We ran transition-state theory on ωB97M-V//r2SCAN+rVV10 on 1-hexyne adsorbed on methylated a-SiO2 representing SiOCH, with surface densities of 2.8 nm⁻² for Si-CH3 and 1.4 nm⁻² for OH (1.45 nm² supercell) (remark: not checked against measurements; one patch of a glass that a learned potential made; the slab may have a lower form) and found that its activation energy of non-dissociative desorption at 250 °C (Arrhenius) is 0.71 eV, its decadic logarithm of the molecular desorption rate constant in s⁻¹ at 150 °C is 8.6, its decadic logarithm of the molecular desorption rate constant in s⁻¹ at 250 °C is 10.3, its decadic logarithm of the molecular desorption rate constant in s⁻¹ at 350 °C is 11.4 and its decadic logarithm of the molecular desorption rate constant in s⁻¹ at 450 °C is 12.1.